Simulation summary

We ran r²SCAN-D4/SMD//B3LYP-D4 on the attack of aqueous HF on Si(GeH3)2(OH)–H (molecular model of SiGe) with Si–H bond rupture (3 further explicit waters, etchant at 1 mol/L, associative path) (remark: this method missed its lab check) and found that its free energy of activation ΔG_act (25 °C, max. rise from reactants or any prior minimum) is 51.4 kJ/mol and its log10 of the per-bond transition state theory rate in s⁻¹ at 25 °C in 1 M etchant is 3.8. We ran PBE0-D3(BJ) on r²SCAN+rVV10 geometries on the reaction Si-CH3 + HCl → Si-Cl + CH4 of one molecule with one Si-CH3 bond in organosilicate glass (SiCOH) with CH3/Si = 2/3 (Si27C18O45H54 model) (at the bond with the lowest transition state found) (remark: barely checked against measurements; the glass is a bond-switching model; probably about 0.2 eV too low, to judge by coupled cluster on molecules) and found that its reaction barrier measured from the molecule's most stable state beside the bond is 1.70 eV. We ran DFT-r2SCAN on interstitial O at the Σ5 (210)[001] symmetric tilt grain boundary in fcc Cu (one O atom per 0.14 nm² of boundary, pulled along its normal at 0 K with the lateral lattice held, 30-site bicrystal 3.6 Å across at its narrowest with boundaries 12 Å apart) (remark: not checked against measurements; a rearranged structure's, as it gave way in part first, so it may depend much on the loading steps; usually a few % past an instability) and found that its theoretical strength σth (maximum normal stress in tension) is 12.0 GPa. We ran HSE06-D3//r²SCAN+rVV10 on Si(OEt)4 adsorbed on chlorinated monoclinic HfO2(-111), with 2.3 terminal Cl and 6.9 bridging Cl per nm² (coverage 0.76 per nm², intact) (remark: not checked against measurements) and found that its adsorption energy, negative when adsorption is favourable is -0.88 eV. We ran DFT-PBEsol on orthorhombic Pca2₁ ZrO2 (stress-free, single domain, axis 1 the long one and 3 along the polarization as counted from fluorite) (remark: not checked against measurements) and found that its elastic constant C11 is 368 GPa, its elastic constant C22 is 376 GPa, its elastic constant C33 is 364 GPa, its elastic constant C23 is 125 GPa, its elastic constant C13 is 113 GPa and its elastic constant C12 is 146 GPa. We ran r²SCAN+rVV10//rev-vdW-DF2 on Br adlayer on the Al-terminated Al3Ta(110) surface (1.4 nm² cell) (remark: not checked against measurements) and found that its E_f per adsorbate at 0.7 nm⁻² (average, referenced to Br2(g)) is -2.29 eV, its E_f per adsorbate at 2.9 nm⁻² (average, referenced to Br2(g)) is -2.20 eV and its E_f per adsorbate at 4.3 nm⁻² (average, referenced to Br2(g)) is -2.15 eV. When the gas-phase dissociation MoSCl⁻ → MoCl⁻ + S is calculated with ωB97M-V//ωB97X-D3(BJ) (remark: not checked against measurements; a ground state's spin is unsure), the energy change on dissociation at 0 K is 5.17 eV. We ran transition-state theory on ωB97M-V//r²SCAN+rVV10 with a CCSD(T) cluster correction on the reaction H* + H* → H2(g) (recombinative desorption) at the two atoms of one dimer (Si-H and Si-H) on H-covered Si0.5Ge0.5(001)-2×1 (2.46 nm² cell) (remark: r2SCAN+rVV10 missed its lab check on barriers; one random arrangement of the alloy) and found that its common logarithm of the reaction rate constant over the barrier (s⁻¹) at T = 400 °C is -7.9, its common logarithm of the reaction rate constant over the barrier (s⁻¹) at T = 600 °C is -3.0, its common logarithm of the reaction rate constant over the barrier (s⁻¹) at T = 800 °C is 0.1 and its common logarithm of the reaction rate constant over the barrier (s⁻¹) at T = 1000 °C is 2.2. When gaseous Si(vinyl)F3 (name: trifluoro(vinyl)silane) is calculated with binary-encounter-Bethe (BEB) theory on Hartree-Fock orbitals with an ωB97M-V threshold (remark: not checked against measurements), the total ionisation cross section σ_ion for 100 eV electrons is 8.93 Å², the total ionisation cross section σ_ion for 200 eV electrons is 7.82 Å², the total ionisation cross section σ_ion for 500 eV electrons is 4.97 Å² and the total ionisation cross section σ_ion for 1000 eV electrons is 3.12 Å². We ran r²SCAN+rVV10 on the reaction Mo(C6H6)2 → Mo(C6H6)* + C6H6 on amorphous Al2O3 with 7.2×10¹⁴ OH/cm² (1.11 nm² cell) (remark: one patch of a glass that a learned potential made; the slab has a lower form) and found that its net Bader charge of the reacting O atom at the TS is -1.50 e and its net Bader charge of the reacting Mo atom at the TS is 0.95 e. We ran HSE06 ΔSCF on r²SCAN+rVV10 geometries on a surface Al atom (bonded to 3 N, and to Cl of the adsorbate; 1.8 Å below the adsorbate-free surface's top heavy atom) beside reacted SiCl4 (split into Cl3Si (on F) and Cl (on Al)) on F-covered AlN(0001) (3 F per 4 topmost Al) (coverage 1.00 per nm²) (remark: its lab check passed, but had no case like this; the slab has an unscreened polarization field; the slab's own field lowers the top's lines by roughly 0.55 eV against the substrate's; other products may be lower) and found that its XPS chemical shift of Al 2p3/2 from the substrate component is 0.60 eV. When the gas-phase ion-pair formation e⁻ + LaMe2(OH) → LaMe(OH)⁺ + CH3⁻ + e⁻ is calculated with CCSD(T)//ωB97X-D3(BJ) (remark: not checked against measurements), the 0 K thermochemical threshold energy is 7.65 eV. When an isolated system of one neutral sodium atom and one neutral manganese atom (lowest electronic state found, spin-unrestricted) is calculated with scalar-relativistic r²SCAN, the number of unpaired electrons (nα − nβ) at r = 1 Å is 2, the number of unpaired electrons (nα − nβ) at r = 1.1 Å is 2, the number of unpaired electrons (nα − nβ) at r = 1.2 Å is 4, the number of unpaired electrons (nα − nβ) at r = 1.3 Å is 4, the number of unpaired electrons (nα − nβ) at r = 2.6 Å is 6 and the number of unpaired electrons (nα − nβ) at r = 2.8 Å is 6. When subsurface interstitial H under the stepped Mo(321) surface (the most weakly bound atom of an adsorbed layer of 10.8 H atoms/nm² (6 per cell), with the others left on the surface, most stable site up to 2.15 Å deep) is calculated with RPBE on rescaled rev-vdW-DF2 geometries (remark: the same calculation in rev-vdW-DF2 missed its lab check on pure metals), the energy relative to adsorbed H is 1.04 eV. When the reaction Ru(tmm)(CO)3 → Ru(tmm)(CO)2* + CO* (Ru(tmm)(CO)3 = tricarbonyl(trimethylenemethane)ruthenium) at a full inhibitor layer of butylamine (bound by BuNH2 → C4H10N* + ½ H2; 2.5 per nm²) on bare Ru(0001) (1.57 nm² cell) is calculated with optB88-vdW//r²SCAN+rVV10 (remark: not checked against measurements; from a constrained structure, not a true saddle; the inhibitors move aside, over an unknown barrier; the top may be a constrained point on the way into the layer), the transition-state level, with the zero of energy at the separated reactants is 0.51 eV and the shift of the transition-state energy by the inhibitor, inhibited less uninhibited surface, each at its best site is 3.66 eV. We ran DFT-HSE06 on a substitutional Hg impurity at the Si site in β-silicon nitride (space group P6_3/m) (in its lowest form at each charge) (remark: the supercell may bias an open shell's anisotropy; not checked against measurements) and found that its defect level E(-1/-2) − Ev, hydrostatic strain with ΔV/V₀ = -1.5% is 1.609 eV, its defect level E(-1/-2) − Ev, hydrostatic strain with ΔV/V₀ = +1.5% is 1.512 eV, its ε(-1/-2) − E_VBM at -2% biaxial (001) strain is 1.672 eV, its defect level E(-1/-2) − Ev in the most stable orientation, uniaxially stressed along [100] to -1% strain is 1.576 eV and its defect level E(-1/-2) − Ev in the most stable orientation, uniaxially stressed along [100] to +1% strain is 1.577 eV.